DFT results

We ran r2SCAN on Hg3In3As2PSe3 (Cm, no. 8) (+3% equibiaxial strain in (010)) and found that its lowest optical phonon at the zone centre (negative if imaginary) is 27.42 cm⁻¹.

We ran vdW-DF2 on Mg4Te3S (P-43m) (remark: doubtful) and found that its hole mass (harmonic mean over directions) is 0.676 m_e.

When Ca2SSe (P-4m2, no. 115) is calculated with LDA, the volume is 31.2 Å³ per atom.

We ran BEEF-vdW on Hg4Zn2S3Se3 (P3m1) (-2.25% biaxial strain in the (0001) plane) and found that its lowest optical phonon at the zone centre (negative if imaginary) is 14.06 cm⁻¹.

When rubidium cesium sulfide (RbCsS) (F-43m, no. 216) is calculated with PBEsol, the volume is 40.3 Å³ per atom.

We ran r2SCAN on rhodium indium oxide (RhInO4) (P21/c, no. 14) and found that its lattice constant a is 5.659 Å, its lattice constant b is 4.723 Å, its lattice constant c is 5.499 Å, its density is 6.725 g/cm³, its mean distance to the nearest neighbour is 1.961 Å and its β of the conventional cell is 108.8 °.

When HgZn3STe3 (P3m1) (+1.6% biaxial strain in the (10-10) plane) is calculated with r2SCAN, the volume is 28.3 Å³ per atom.

We ran PBEsol on HSE06 bands + spin-orbit coupling on c-BN (+3.6% strain applied along the [111] axis) and found that its electron mobility at 300 K (mean over directions) is 836.3 cm²/(V s), its electron mobility at 300 K (along the stress) is 649.2 cm²/(V s), its electron mobility at 300 K (across the stress, on average) is 929.9 cm²/(V s), its hole mobility at 300 K (mean over directions) is 270.4 cm²/(V s), its hole mobility at 300 K (along the stress) is 127.0 cm²/(V s) and its hole mobility at 300 K (across the stress, on average) is 342.1 cm²/(V s). In the lab, BN (cubic, F-43m) shows a hole mobility of 500 cm²/(V s) (300 K, p-type, acceptor concentration 5e18 cm-3). In the lab, unstrained BN (cubic, F-43m) shows an electron mobility of 200 cm²/(V s) (300 K).